Simulation summary

Q: What does PBEsol give for GaYSi2 (P4/mmm)?
A: The average volume per atom is 18 Å³ per atom.

Q: What does MS-PBEl give for Ru2La2GeSi (P4mm) (at 8 gigapascals)?
A: The density of states N(E) averaged over approximately EF ± 0.2 eV is 0.738 states/eV per atom.

Task: estimate the MACE-MPA-0 (machine-learned potential) result for antiperovskite InLa3O.
Answer: average volume per atom 26 Å³ per atom

Task: estimate the HSE06 result for BaCa2LaAu (P4/mmm).
Answer: calculated band gap Eg 0.0 eV

Task: estimate the WC result for Au3Cr (Pm-3m).
Answer: magnetic moment per atom 1.1 Bohr magnetons per atom

Q: What does r2SCAN give for Fe2RuOsSr2Si4 (C222) (remark: not the ground state; without LO-TO splitting)?
A: The highest Γ-point phonon frequency is 398 cm⁻¹.

Task: estimate the r2SCAN result for ilmenite zinc tin trioxide (biaxial ε∥ = -1.5%, (0001) plane).
Answer: perpendicular strain ε⊥ along the (0001) normal 1.369 %

Task: estimate the HSE06 result for Cu2Ba (P6/mmm) (in the unit cell of BaAu2).
Answer: lowest Γ-point phonon frequency excluding acoustic modes (imaginary reported as negative) 60.41 cm⁻¹